According to DFT (PBE), rhombohedral MnFeCo$_6$Si$_8$ in R3 has a magnetic moment of 0.14 μ_B/atom.

According to r2SCAN+rVV10, a sheet of GeSc2Se4 (-0.75% biaxial strain in its plane) (remark: doubtful) has an ionization energy of 5.33 eV.

At the DFT-LDA level, orthorhombic Na$_2$CaSe$_2$ in Ibam shows a theoretical VBM–CBM gap of 2.01 eV.

At the DFT (PBEsol) level, perovskite NaMgF$_3$ in Pnma ((001) plane strained biaxially by +2.25%, remaining dimensions unchanged) shows a ΔE vs. the undeformed cell of 5.934 meV/atom and a mean in-plane stress (negative in compression) of 3.549 GPa.